Pt5NiGeSi2 in Amm2, no. 38, (010) slab, 17.3 Å film | DFT-PBEsol | work function 5.26 eV
RbLiRhF6 in P312, no. 149, (11-20) slab, 10.5 Å film | DFT-r2SCAN | electron affinity 6.84 eV